amorphous In-Ga-Zn oxide (In:Ga:Zn = 5:1:3), O atom (bonded to 1 In, 1 Ga and 2 Zn; 2.55 Å from the defect) at an O vacancy holding one H (charge +1; as H on metal; the missing O was bonded to 3 In and 1 Ga; nearest metals Ga at 1.8 Å, In at 2.2 Å, In at 2.3 Å, In at 2.3 Å and In at 3.4 Å) by HSE06 on r²SCAN geometries (remark: such values missed their lab check; a learned potential made the glass) → quadrupole coupling C_Q of ¹⁷O 2.95 MHz
gas-phase dissociative ionization e⁻ + MoCpBr → MoBr + Cp⁺ + 2 e⁻ by PBE0-D3(BJ)//ωB97X-D3(BJ) (remark: not checked against measurements) → thermochemical threshold energy at 0 K 11.93 eV
zinc-blende InP, Vac_P center, charge +2, spin 1/2, about C3v symmetry, nucleus: P with 4 In at 2.51 to 2.59 Å, 2.51 Å from the atom with the most spin, mean of 3 alike by r²SCAN on HSE06 geometries (remark: this charge is never the stable one) → net spin on the atom (in its Voronoi cell) 0.021 electrons
β-Si3N4(0001) with 6.0 NH2 and 6.0 NH per nm², etch step (*N)2(*NH)SiF + HF(g) → (*N)2SiF2···*NH2 (HF adding across the Si-N back bond (to *NH); biaxially strained by +4%), 1.62 nm² cell by r²SCAN+rVV10 (remark: charges from the smooth valence density) → Bader charge of the reacting Si atom at the transition state 3.11 e, Bader charge of the reacting N atom at the transition state -1.86 e, Bader charge of the reacting F atom at the transition state -0.83 e, Bader charge of the reacting H atom at the transition state 0.56 e
complex formation equilibrium NH3 + [RuO(H2O)5]²⁺ ⇌ [RuO(NH3)(H2O)4]²⁺ + H2O in aqueous medium by ωB97M-V/SMD//B3LYP-D4 with no outer waters (remark: not checked against measurements, and ωB97M-V/SMD's mean absolute error on binding constants is 8.1 log units) → log10 of the equilibrium constant at 25 °C 12.3, standard Gibbs energy of reaction at 25 °C -70.1 kJ/mol
interstitial oxygen in amorphous indium zinc oxide (In:Zn = 5:1), at a site where it rests at charge 0 as a peroxide ion, with O bonded to In at 2.24 Å, In at 2.26 Å, In at 2.48 Å, and O bonded to Zn at 1.99 Å, In at 2.16 Å, In at 2.47 Å by hybrid DFT (HSE06) (remark: a learned potential made the glass; not checked against measurements, and a related check on crystals missed; a single hole may be bound too weakly; one site in one model; a lower form of another sort isn't counted) → transition level below conduction band (0/-1) 0.00 eV, transition level below conduction band (-1/-2) 1.12 eV, transition level above valence band (0/-1) 1.89 eV, transition level above valence band (-1/-2) 0.77 eV
Al (#225), Cu-B pair (Cu on Al's site and interstitial B), 108-site cell, d_pair = 4.41 Å, 1 host neighbor in common, CN(B–Al) = 6 by PBEsol on rescaled r²SCAN geometries (remark: not checked against measurements; takes r2SCAN's k-mesh correction, which is too large for this functional; may not be converged with the k-mesh) → binding energy (positive if they attract) 0.031 eV
vacuum-separated ZrO2 (100) slab containing 6 cation planes and constructed from the non-centrosymmetric orthorhombic structure (space group Pca2_1), polar axis along c, 2 O replaced by NH on each surface per 26 Å² cell by r²SCAN on r²SCAN+rVV10 geometries (remark: not checked against measurements) → surface energy (mean of both faces, relative to the crystal and free NH3 and H2O at 0 K) 2.9 J/m², energy relative to the bulk monoclinic (P21/c) phase and free NH3 and H2O at 0 K 835.3 meV per cation, energy of the crystal that it was cut from relative to the bulk monoclinic (P21/c) phase 50.0 meV per cation, energy change from the bare film (per O replaced by NH, taking up NH3 and giving off H2O, negative if favorable) 1.147 eV